## rhombohedral ScAgS2 (R3m, #160), (11-20) facet, d_slab = 3.7 Å
DFT (PBEsol) results
mean nearest-neighbour distance: 2.426 Å
extent of the slab's atomic coordinates along the surface normal: 2.304 Å
separation of the closest pair of atoms: 2.406 Å

## SnSiO4 (P-421m), (100) surface, 11.3 Å film
DFT (PBE) results
mean nearest-neighbour distance: 1.776 Å
extent of the slab's atomic coordinates along the surface normal: 11.10 Å
separation of the closest pair of atoms: 1.640 Å

## cubic EuTe (Fm-3m, #225), (0 0 1) facet, d_slab = 9.6 Å
DFT (PBEsol) results
mean nearest-neighbour distance: 3.145 Å
extent of the slab's atomic coordinates along the surface normal: 6.538 Å
separation of the closest pair of atoms: 3.101 Å

## NiFe (P4/nmm), (100) surface, 6.2 Å film
DFT (PBE) results
mean nearest-neighbour distance: 2.413 Å
extent of the slab's atomic coordinates along the surface normal: 4.810 Å
separation of the closest pair of atoms: 2.392 Å

## 2H-GaCuO2 (P63/mmc), (10-10) surface, 5.2 Å film
DFT (PBE) results
mean nearest-neighbour distance: 1.878 Å
extent of the slab's atomic coordinates along the surface normal: 4.296 Å
separation of the closest pair of atoms: 1.856 Å

## orthorhombic La2OS2 (Pnma, #62), (0 1 0) facet, d_slab = 8.2 Å
DFT (PBE) results
mean nearest-neighbour distance: 2.503 Å
extent of the slab's atomic coordinates along the surface normal: 6.421 Å
separation of the closest pair of atoms: 2.193 Å

## TaWMo, film with its surfaces parallel to the (010) planes, ~14 Å thick, indexed on the ordered crystal's axes, outermost Mo replaced by Re
DFT (PBE) results
mean nearest-neighbour distance: 2.705 Å
separation of the outermost nuclei along the surface normal: 11.19 Å
separation between a replacement atom and the closest atom in the rest of the thin film: 2.670 Å

## tetragonal SnF2, (0 0 1) facet, d_slab = 6.2 Å
DFT (PBEsol) results
mean nearest-neighbour distance: 2.129 Å
extent of the slab's atomic coordinates along the surface normal: 4.311 Å
separation of the closest pair of atoms: 2.060 Å

## GeSiO4 (P-421m), (100) surface, 8.7 Å film
DFT (PBE) results
mean nearest-neighbour distance: 1.779 Å
extent of the slab's atomic coordinates along the surface normal: 8.459 Å
separation of the closest pair of atoms: 1.712 Å

## orthorhombic ZrTiSi4 (Pmmn, #59), (0 1 0) facet, d_slab = 3.6 Å
DFT (LDA) results
mean nearest-neighbour distance: 2.447 Å
extent of the slab's atomic coordinates along the surface normal: 2.968 Å
separation of the closest pair of atoms: 2.278 Å

## NiCdSn2, film with its surfaces parallel to the (10-10) planes, ~7 Å thick, indexed on the ordered crystal's axes, outermost Sn replaced by Ga
DFT (PBEsol) results
mean nearest-neighbour distance: 2.496 Å
separation of the outermost nuclei along the surface normal: 4.709 Å
separation between a replacement atom and the closest atom in the rest of the thin film: 2.391 Å

## monoclinic Ni2GeSi (P21, #4), (1 0 0) facet, d_slab = 9.2 Å
DFT (PBEsol) results
mean nearest-neighbour distance: 2.331 Å
extent of the slab's atomic coordinates along the surface normal: 8.063 Å
separation of the closest pair of atoms: 2.245 Å

## rhombohedral Ti2CN (R-3m, #166), (11-20) facet, d_slab = 9.0 Å
DFT (PBEsol) results
mean nearest-neighbour distance: 2.047 Å
extent of the slab's atomic coordinates along the surface normal: 7.577 Å
separation of the closest pair of atoms: 1.986 Å

## rhombohedral RhCo (R-3m, #166), (10-10) facet, d_slab = 6.1 Å
DFT (PBE) results
mean nearest-neighbour distance: 2.505 Å
extent of the slab's atomic coordinates along the surface normal: 5.197 Å
separation of the closest pair of atoms: 2.412 Å

## Ti3MoN2 (Imm2), (100) surface, 6.3 Å film
DFT (PBE) results
mean nearest-neighbour distance: 2.010 Å
extent of the slab's atomic coordinates along the surface normal: 4.469 Å
separation of the closest pair of atoms: 1.960 Å

## triclinic PbC2O4 (P-1, #2), freestanding sheet, 1 ML
rev-vdW-DF2 results
mean nearest-neighbour distance: 1.421 Å
separation of the outermost nuclei along the surface normal: 3.475 Å
lattice parameter along the a axis: 5.651 Å
b-axis lattice constant: 7.255 Å

## monoclinic Ni2Au (C2/m, #12), (1 0 0) facet, d_slab = 19.6 Å
DFT (PBE) results
mean nearest-neighbour distance: 2.555 Å
extent of the slab's atomic coordinates along the surface normal: 17.51 Å
separation of the closest pair of atoms: 2.474 Å

## orthorhombic CuIn4 (Ccce, #68), (1 1 0) facet, d_slab = 8.2 Å
DFT (PBEsol) results
mean nearest-neighbour distance: 2.587 Å
extent of the slab's atomic coordinates along the surface normal: 6.490 Å
separation of the closest pair of atoms: 2.564 Å

## tetragonal LaCu2Ge2 (I4/mmm, #139), (1 0 0) facet, d_slab = 8.5 Å
DFT (PBE) results
mean nearest-neighbour distance: 2.583 Å
extent of the slab's atomic coordinates along the surface normal: 6.689 Å
separation of the closest pair of atoms: 2.413 Å

## CaC2-type BaO2, (0 0 1) facet, d_slab = 13.7 Å
DFT (r2SCAN) results
mean nearest-neighbour distance: 1.878 Å
extent of the slab's atomic coordinates along the surface normal: 11.76 Å
separation of the closest pair of atoms: 1.479 Å

## monoclinic Hf2ZrWC4 (C2/m, #12), (0 1 0) facet, d_slab = 8.0 Å
DFT (PBEsol) results
mean nearest-neighbour distance: 2.143 Å
extent of the slab's atomic coordinates along the surface normal: 6.520 Å
separation of the closest pair of atoms: 2.022 Å

## ThN, film with its surfaces parallel to the (001) planes, t ≈ 13 Å, outermost Th atoms replaced with La
DFT (PBEsol) results
mean nearest-neighbour distance: 2.442 Å
separation of the outermost nuclei along the surface normal: 10.32 Å
separation between a replacement atom and the closest atom in the rest of the thin film: 2.472 Å

## rhombohedral Ga2CO (R3m, #160), (11-20) facet, d_slab = 8.2 Å
DFT (PBEsol) results
mean nearest-neighbour distance: 1.917 Å
extent of the slab's atomic coordinates along the surface normal: 7.065 Å
separation of the closest pair of atoms: 1.855 Å

## Cu2O (Pn-3m), (111) surface, 7.5 Å film
DFT (PBE) results
mean nearest-neighbour distance: 1.858 Å
extent of the slab's atomic coordinates along the surface normal: 6.278 Å
separation of the closest pair of atoms: 1.838 Å

## orthorhombic FeCoPtNi (Pmm2, #25), (1 1 0) facet, d_slab = 6.3 Å
DFT (PBEsol) results
mean nearest-neighbour distance: 2.474 Å
extent of the slab's atomic coordinates along the surface normal: 4.236 Å
separation of the closest pair of atoms: 2.449 Å

## trigonal SrGeMoO6 (P312, #149), (11-20) facet, d_slab = 10.3 Å
DFT (PBE) results
mean nearest-neighbour distance: 1.877 Å
extent of the slab's atomic coordinates along the surface normal: 9.950 Å
separation of the closest pair of atoms: 1.724 Å

## monoclinic Fe2CoNi3 (C2, #5), (1 0 0) facet, d_slab = 4.1 Å
DFT (PBE) results
mean nearest-neighbour distance: 2.400 Å
extent of the slab's atomic coordinates along the surface normal: 2.060 Å
separation of the closest pair of atoms: 2.373 Å

## rhombohedral Al2AsSb (R3m, #160), (11-20) facet, d_slab = 12.7 Å
DFT (PBE) results
mean nearest-neighbour distance: 2.526 Å
extent of the slab's atomic coordinates along the surface normal: 11.52 Å
separation of the closest pair of atoms: 2.451 Å

## rhombohedral HgSnCO (R3m, #160), (11-20) facet, d_slab = 14.5 Å
DFT (PBE) results
mean nearest-neighbour distance: 2.067 Å
extent of the slab's atomic coordinates along the surface normal: 13.81 Å
separation of the closest pair of atoms: 1.950 Å

## Ru2Ni2Cu (C2/m), (001) surface, 16.1 Å film
DFT (PBEsol) results
mean nearest-neighbour distance: 2.475 Å
extent of the slab's atomic coordinates along the surface normal: 14.71 Å
separation of the closest pair of atoms: 2.453 Å

## orthorhombic PdAuSn8 (C222, #21), (0 1 0) facet, d_slab = 11.6 Å
DFT (PBEsol) results
mean nearest-neighbour distance: 2.767 Å
extent of the slab's atomic coordinates along the surface normal: 8.576 Å
separation of the closest pair of atoms: 2.725 Å

## rhombohedral LiGdSe2 (R-3m, #166), (11-20) facet, d_slab = 6.1 Å
DFT (PBEsol) results
mean nearest-neighbour distance: 2.698 Å
extent of the slab's atomic coordinates along the surface normal: 4.118 Å
separation of the closest pair of atoms: 2.574 Å